{"formula": "NbFeCo4", "sg": "F-43m, #216", "xc": "N12", "D(E) averaged from about 0.4 eV below to about 0.4 eV above E_F [states/eV per atom]": 1.383, "electron spin polarization in an energy window around E_F [%]": -54.27, "largest on-site spin moment [μB]": 2.526}
{"formula": "Bi4Sb2SeTe8", "case": "neutral vacant Bi site (VBi) (next to 2 Se and 4 Te) in a sheet, supercell of 30 atoms", "xc": "PBEsol", "remark": "doubtful: the cell, or its vacuum, may be too small for this result", "computed maximum gap around the Fermi energy [eV]": 0.772}
{"formula": "Ba2YS3", "sg": "C2/m, #12", "case": "(010)-oriented surface, thickness t = 12.6 Å", "xc": "r²SCAN", "computed energy gap [eV]": 0.0}
{"formula": "Nb2MoSe2Te4", "sg": "P3m1, #156", "xc": "r²SCAN", "D(E) averaged from about 0.4 eV below to about 0.4 eV above E_F [states/eV per atom]": 0.593}
{"formula": "TiAgIn", "sg": "C2/m, #12", "case": "(100)-oriented surface, thickness t = 7.1 Å", "xc": "HSE12", "remark": "doubtful", "workfunction [eV]": 4.1}
{"formula": "Ba2YZrO6", "sg": "C2/m", "case": "neutral O vacancy (4-fold site), 30-atom cell, from the pure elements", "xc": "r²SCAN", "E_form [eV]": -0.3}
{"formula": "Sn3PbSe2Te2", "sg": "Imm2, #44", "xc": "r²SCAN", "remark": "doubtful: the cell and its end members may not have kept one structure", "E_mix (ref. Pb2SeTe and Sn2SeTe, both I41/amd) [meV atom⁻¹]": 1.894}
{"formula": "Zn2ZrTi2SnO10", "sg": "Cm", "xc": "optB88-vdW", "remark": "doubtful: it includes the strain energy of another functional's geometry", "E_mix (ref. Zn2ZrTi3O10 and Zn2ZrSn3O10, both Cm) [meV atom⁻¹]": 19.96}